* Y6AlGaSe4 [C2/m], +1.5% biaxial strain in the (001) plane: SCAN+rVV10 calculated band gap 0.0 eV
* L12 TiNi3 [Pm-3m]: LDA (remark: without LO-TO splitting) highest zone-center phonon 289 cm⁻¹
* Zn2GeSiSb3As [P1]: HSE electron effective mass 0.15 electron masses
* HfAu [P4/nmm]: rSCAN density of states within about 0.2 eV of the Fermi level 0.462 states/eV per atom